Calculated properties

Within r2SCAN meta-GGA, an O atom (neighbours Ga at 1.80 Å (which has 4 O), Zn at 1.92 Å (4 O), In at 2.09 Å (6 O)) in a-InGaZnO4 (cooling rate 3 K/ps) (defect-free, quenched sample 2) (remark: not checked against measurements; a learned potential made the glass) is found to have an initial-state O 1s binding-energy shift (relative to its element's mean in the defect-free film) of -0.30 eV.